Simulation summary

At the HSE06 on r2SCAN geometries level, an O atom (bonded to 2 Ga and 1 Zn; 2.77 Å from the defect) at an O vacancy (charge 0; the missing O was bonded to 1 In, 2 Ga and 1 Zn; nearest metals Ga at 1.6 Å, In at 1.6 Å, Zn at 1.9 Å, Ga at 3.2 Å and Ga at 3.2 Å) in amorphous In-Ga-Zn oxide (In:Ga:Zn = 1:2:1) (remark: such values missed their lab check; a learned potential made the glass; includes a lasting rearrangement of the glass) shows a NQCC C_Q for ¹⁷O of 5.23 MHz.
At the HSE06 on r2SCAN geometries level, an O atom (bonded to 2 In and 1 Zn; 3.81 Å from the defect) at interstitial H (charge +1; as a hydroxyl; nearest metals Ga at 2.5 Å, Ga at 2.6 Å, Zn at 2.6 Å, In at 2.7 Å and Ga at 2.9 Å) in a-InGaZnO₄ at a low density of 5.24 g/cm³ (remark: such values missed their lab check; a learned potential made the glass) shows a NQCC C_Q for ¹⁷O of 4.31 MHz.
According to r2SCAN, an O atom (bonded to 3 In; to 4 In without the defect; 3.59 Å from the defect) at an O vacancy (charge +2; the missing O was bonded to 1 In and 2 Ga; nearest metals Ga at 2.3 Å, In at 2.5 Å, Ga at 2.6 Å, In at 3.1 Å and In at 3.6 Å) in non-crystalline In–Ga–Zn oxide with [In]:[Ga]:[Zn] = 2:1:1 (remark: such values missed their lab check; a learned potential made the glass) has a NQCC C_Q for ¹⁷O of 5.01 MHz and an EFG asymmetry parameter η of 0.19.
At the r2SCAN level, an O atom (bonded to 2 In and 2 Zn; 3.59 Å from the defect) at interstitial H (charge +1; as a hydroxyl; nearest metals Zn at 2.3 Å, Zn at 2.6 Å, In at 2.6 Å, In at 2.6 Å and Ga at 2.8 Å) in non-crystalline In–Ga–Zn oxide with [In]:[Ga]:[Zn] = 5:1:3 (remark: such values missed their lab check; a learned potential made the glass) shows a NQCC C_Q for ¹⁷O of -2.26 MHz and an EFG asymmetry parameter η of 0.69.
According to r2SCAN, an O atom (bonded to 3 Ga; 3.52 Å from the defect) at interstitial H (charge -1; as H on metal; nearest metals Ga at 1.5 Å, Ga at 2.7 Å, Ga at 2.9 Å, Ga at 3.1 Å and Ga at 3.4 Å) in amorphous Ga₂O₃ (remark: such values missed their lab check; a learned potential made the glass; usually not the lowest form at this charge) has a NQCC C_Q for ¹⁷O of 5.08 MHz and an EFG asymmetry parameter η of 0.88.
According to HSE06 on r2SCAN geometries, an O atom (bonded to 1 In, 1 Ga and 2 Zn; 3.15 Å from the defect) at an O vacancy (charge +2; the missing O was bonded to 1 In, 1 Ga and 2 Zn; nearest metals In at 2.2 Å, Zn at 2.6 Å, Zn at 2.8 Å, Ga at 2.9 Å and Zn at 3.0 Å) in amorphous In-Ga-Zn oxide (In:Ga:Zn = 5:1:6) (remark: such values missed their lab check; a learned potential made the glass; the structure isn't a minimum in HSE06) has a NQCC C_Q for ¹⁷O of 2.82 MHz.
At the r2SCAN level, an O atom (bonded to 3 In at 2.07 to 2.09 Å) in amorphous In-Ga-Zn oxide (In:Ga:Zn = 10:1:1) (defect-free, quenched sample 2) (remark: such values missed their lab check; a learned potential made the glass) shows a NQCC C_Q for ¹⁷O of 5.18 MHz and an EFG asymmetry parameter η of 0.20.
According to r2SCAN, an O atom (bonded to 4 Zn; 3.53 Å from the defect) at an O vacancy holding two H (charge +2; as one H on metal and a hydroxyl; the missing O was bonded to 1 In and 3 Zn; nearest metals Zn at 1.9 Å, Zn at 1.9 Å, In at 2.4 Å, Zn at 2.5 Å and Zn at 3.0 Å) in amorphous indium-zinc oxide (1:3 In:Zn) (remark: such values missed their lab check; a learned potential made the glass) has a NQCC C_Q for ¹⁷O of -1.49 MHz and an EFG asymmetry parameter η of 0.77.
At the LAK on r2SCAN geometries level, an O atom (bonded to 1 In and 2 Zn; to 2 In and 2 Zn without the defect; 3.64 Å from the defect) at interstitial H (charge +1; as a hydroxyl; nearest metals In at 2.6 Å, In at 2.7 Å, Zn at 2.7 Å, Zn at 2.8 Å and Zn at 3.0 Å) in non-crystalline In–Ga–Zn oxide with [In]:[Ga]:[Zn] = 2:1:2 (remark: such values missed their lab check; a learned potential made the glass; the sign means little, as η is near 1) shows a NQCC C_Q for ¹⁷O of -4.30 MHz.
At the r2SCAN level, an O atom (bonded to 1 In, 2 Ga and 1 Zn; to 2 Ga and 1 Zn without the defect; 2.88 Å from the defect) at interstitial H (charge -1; as H on metal; nearest metals Ga at 1.6 Å, Zn at 2.1 Å, Zn at 3.0 Å, In at 3.2 Å and Zn at 3.3 Å) in non-crystalline In–Ga–Zn oxide with [In]:[Ga]:[Zn] = 1:1:2 (remark: such values missed their lab check; a learned potential made the glass; usually not the lowest form at this charge; includes a lasting rearrangement of the glass) shows a NQCC C_Q for ¹⁷O of 3.26 MHz and an EFG asymmetry parameter η of 0.57.
According to r2SCAN, an O atom (neighbours Zn at 1.94 Å (which has 4 O), In at 2.01 Å (5 O), In at 2.10 Å (6 O), Zn at 2.19 Å (4 O); 2.2 Å from the defect) at an O vacancy (charge +2; the missing O was bonded to 2 In, 1 Ga and 1 Zn; nearest metals Zn at 2.1 Å, In at 2.4 Å, Ga at 2.5 Å, In at 2.7 Å and Zn at 3.3 Å) in non-crystalline In–Ga–Zn oxide with [In]:[Ga]:[Zn] = 3:1:1 (remark: such values missed their lab check; a learned potential made the glass; includes a lasting rearrangement of the glass) has a NQCC C_Q for ¹⁷O of 2.76 MHz and an EFG asymmetry parameter η of 0.14.
At the r2SCAN level, an O atom (bonded to 3 Ga and 1 Zn; 3.84 Å from the defect) at an O vacancy (charge +2; the missing O was bonded to 1 In and 2 Ga; nearest metals Ga at 2.1 Å, Ga at 2.3 Å, Ga at 2.5 Å, In at 2.9 Å and Ga at 2.9 Å) in amorphous In-Ga-Zn oxide (In:Ga:Zn = 1:4:1) (remark: such values missed their lab check; a learned potential made the glass) shows a NQCC C_Q for ¹⁷O of 2.97 MHz and an EFG asymmetry parameter η of 0.61.
At the HSE06 on r2SCAN geometries level, an O atom (bonded to 2 In and 1 Ga; to 3 In and 1 Ga without the defect; 2.30 Å from the defect) at interstitial H (charge -1; as H on metal; nearest metals In at 1.8 Å, In at 2.0 Å, In at 2.9 Å, In at 3.0 Å and Ga at 3.0 Å) in amorphous In-Ga-Zn oxide (In:Ga:Zn = 4:1:1) (remark: such values missed their lab check; a learned potential made the glass; usually not the lowest form at this charge) shows a NQCC C_Q for ¹⁷O of 5.95 MHz.
At the r2SCAN level, an O atom (bonded to 2 In, 1 Ga and 1 Zn; 2.86 Å from the defect) at interstitial H (charge -1; as a hydroxyl; nearest metals Zn at 2.5 Å, In at 2.5 Å, Zn at 2.6 Å, Zn at 2.6 Å and In at 2.7 Å) in amorphous In-Ga-Zn oxide (In:Ga:Zn = 1:1:4) (remark: such values missed their lab check; a learned potential made the glass; it may ionize in a larger cell; metals trap two of the electrons, and in HSE06 such forms are almost never as stable as charge +1; includes a lasting rearrangement of the glass) shows a NQCC C_Q for ¹⁷O of -2.26 MHz and an EFG asymmetry parameter η of 0.62.
At the HSE06 on r2SCAN geometries level, an O atom (bonded to 1 In and 2 Ga; 2.64 Å from the defect) at an O vacancy holding two H (charge 0; as two H on metals; the missing O was bonded to 3 In and 1 Ga; nearest metals Ga at 1.9 Å, In at 2.2 Å, In at 2.3 Å, In at 2.5 Å and In at 3.4 Å) in amorphous indium-gallium oxide (2:1 In:Ga) (remark: such values missed their lab check; a learned potential made the glass) shows a NQCC C_Q for ¹⁷O of 6.60 MHz.
According to LAK on r2SCAN geometries, an O atom (bonded to 2 In and 2 Zn; 3.39 Å from the defect) at an O vacancy (charge 0; the missing O was bonded to 1 In, 2 Ga and 1 Zn; nearest metals Ga at 1.5 Å, In at 1.9 Å, Zn at 2.0 Å, Ga at 2.4 Å and In at 3.2 Å) in non-crystalline In–Ga–Zn oxide with [In]:[Ga]:[Zn] = 2:1:3 (remark: such values missed their lab check; a learned potential made the glass) has a NQCC C_Q for ¹⁷O of -1.84 MHz.
At the HSE06 on r2SCAN geometries level, an O atom (bonded to 2 Ga and 2 Zn; 3.81 Å from the defect) at an O vacancy holding one H (charge -1; as H on metal; the missing O was bonded to 3 Ga; nearest metals Ga at 1.4 Å, Ga at 1.6 Å, Ga at 2.2 Å, Ga at 3.4 Å and Zn at 3.4 Å) in amorphous gallium-zinc oxide (2:1 Ga:Zn) (remark: such values missed their lab check; a learned potential made the glass; metals trap two of the electrons, and in HSE06 such forms are almost never as stable as charge +1) shows a NQCC C_Q for ¹⁷O of 3.87 MHz.
According to r2SCAN, an O atom (bonded to 1 In and 2 Ga; 3.25 Å from the defect) at interstitial H (charge +1; as a hydroxyl; nearest metals Ga at 2.5 Å, Ga at 2.7 Å, In at 2.7 Å, In at 2.7 Å and Ga at 2.8 Å) in amorphous indium-gallium oxide (1:1 In:Ga) (remark: such values missed their lab check; a learned potential made the glass) has a NQCC C_Q for ¹⁷O of 6.02 MHz and an EFG asymmetry parameter η of 0.52.
According to r2SCAN, an O atom (bonded to 3 In; 2.16 Å from the defect) at interstitial H (charge -1; as a hydroxyl; nearest metals Ga at 2.5 Å, In at 2.6 Å, In at 2.9 Å, Ga at 3.0 Å and In at 3.1 Å) in amorphous indium-gallium oxide (3:1 In:Ga) (remark: such values missed their lab check; a learned potential made the glass; metals trap two of the electrons, and in HSE06 such forms are almost never as stable as charge +1) has a NQCC C_Q for ¹⁷O of 4.84 MHz and an EFG asymmetry parameter η of 0.49.
According to HSE06 on r2SCAN geometries, an O atom (bonded to 4 Zn at 1.93 to 2.08 Å) in amorphous gallium-zinc oxide (1:2 Ga:Zn) (defect-free quenched configuration #1) (remark: such values missed their lab check; a learned potential made the glass; the sign means little, as η is near 1) has a NQCC C_Q for ¹⁷O of 2.14 MHz.
According to HSE06 on r2SCAN geometries, an O atom (bonded to 1 In and 3 Zn; 3.23 Å from the defect) at interstitial H (charge -1; as a hydroxyl; nearest metals Zn at 2.3 Å, Zn at 2.6 Å, Zn at 2.6 Å, Zn at 2.6 Å and Zn at 2.7 Å) in amorphous In-Zn oxide (In:Zn = 1:2) (remark: such values missed their lab check; a learned potential made the glass; it may ionize in a larger cell; metals trap two of the electrons, and in HSE06 such forms are almost never as stable as charge +1) has a NQCC C_Q for ¹⁷O of -2.94 MHz.